Computed values

r²SCAN gives scandium impurity at the (10-11)[1-210] symmetric tilt boundary in hexagonal close-packed ruthenium (substituting on the most open Ru site, one solute atom per 0.66 nm²) (remark: this method missed its lab check) a solute segregation energy, referenced to a substitutional site in bulk Ru (negative values favour segregation) of -0.47 eV.